With DFT (r2SCAN), we obtain for interfacial N in coherently matched Rh(111)/Ru(0001) (most stable site, one solute atom per 0.75 nm², matched at 1:1 surface cells, rotated by 0°, Ru strained by -0.6% and -0.6%) (remark: an idealized interface, with no sites tried inside the Ru) a minimum N-Rh distance from the solute of 1.99 Å, a net atomic charge of the N solute (Bader) of -0.92 e and a V$_{Voronoi}$ of the N solute of 8.1 Å3.
With DFT (r2SCAN), we obtain for N at the Σ11 (113)[1$\bar{1}$0] symmetric tilt grain boundary of fcc Rh (optimal segregation site, A = 0.84 nm² per solute atom) a minimum N-Rh distance from the solute of 1.91 Å, a net atomic charge of the N solute (Bader) of -0.87 e and a V$_{Voronoi}$ of the N solute of 9.3 Å3.